| compound | system | method | isotropic ¹³C hyperfine coupling a [MHz] | axial ¹³C hyperfine coupling b (A∥ = a + 2b) [MHz] | net spin on the atom (in its Voronoi cell) [electrons] |
|---|---|---|---|---|---|
| cubic diamond (C) | pair made of O on a lattice site and Sn on a lattice site, charge -1, spin 1/2, about C1 symmetry, nucleus: C with 4 C at 1.52 to 1.55 Å, 2.28 Å from the atom with the most spin | DD-PBE0 on HSE06 geometries | 53.6 | 4.94 | 0.045 |